Calculated properties

formula	space group	theory	spin wave stiffness coefficient from exchange constants fitted to spin configurations [meV Å²]
NbVF6	P-1	r2SCAN+U fit to orders	33